[transition-state theory on rev-vdW-DF2//r2SCAN+rVV10] clean Si(111)-2×2 with adatoms, reaction SiH3CH3(g) → SiH3* + CH3* (dissociative adsorption; SiH3 goes to the Si rest atom and CH3 to the Si adatom) at an adatom and the nearest rest atom (bare Si and bare Si), 1.54 nm² cell (remark: r2SCAN+rVV10 missed its lab check on barriers): log10 of the rate of crossing the barrier in s⁻¹ (from the gas at 1 Torr, per free site, 400 °C) = -4.7, log10 of the rate of crossing the barrier in s⁻¹ (from the gas at 1 Torr, per free site, 600 °C) = -3.3, log10 of the rate of crossing the barrier in s⁻¹ (from the gas at 1 Torr, per free site, 800 °C) = -2.3, log10 of the rate of crossing the barrier in s⁻¹ (from the gas at 1 Torr, per free site, 1000 °C) = -1.6, log10 of the rate constant of crossing the barrier in s⁻¹ (from the adsorbed state, 400 °C) = 1.9, log10 of the rate constant of crossing the barrier in s⁻¹ (from the adsorbed state, 600 °C) = 3.9
[transition-state theory on HSE06-D3(BJ)//r2SCAN+rVV10 with a CCSD(T) cluster correction] α-quartz SiO2(10-10) with 7.6 vicinal silanols per nm², etch step (*O)3Si(OH) + HF(g) → (*O)3SiF + H2O(g) (HF replacing OH), 1.31 nm² cell (remark: r2SCAN+rVV10 missed its lab check on barriers): log10 of the rate of crossing the barrier in s⁻¹ (from the gas at 1 Torr, per free site, 25 °C) = -11.6, log10 of the rate of crossing the barrier in s⁻¹ (from the gas at 1 Torr, per free site, 250 °C) = -5.7, log10 of the rate of crossing the barrier in s⁻¹ (from the gas at 1 Torr, per free site, 600 °C) = -2.5, log10 of the rate constant of crossing the barrier in s⁻¹ (from the adsorbed state, 25 °C) = -10.5, log10 of the rate constant of crossing the barrier in s⁻¹ (from the adsorbed state, 250 °C) = -0.7, log10 of the rate constant of crossing the barrier in s⁻¹ (from the adsorbed state, 600 °C) = 4.6